DFT results

dried non-crystalline SiO2 featuring exposed, strained Si sites and free OH groups at an areal density of 1.4 nm⁻², reaction AsH3 → AsH2* + H* (with the H going to the surface's O, opening one of the surface's Si-O bonds), at a gas pressure of 10 Pa, in a 1.45 nm² simulation cell by transition-state theory on rev-vdW-DF2//r²SCAN+rVV10 (remark: this method missed its lab check on sticking probabilities; one patch of a glass that a learned potential made; the slab has a lower form) => Arrhenius activation energy for reaction from the adsorbed state (250 °C) 0.95 eV, decadic logarithm of the rate coefficient in s⁻¹ for reaction out of the adsorbed state at 250 °C 3.3, log10 of the backward rate constant (s⁻¹) at 250 °C -4.0, log10 γ (γ = reaction probability per collision) at 250 °C -9.7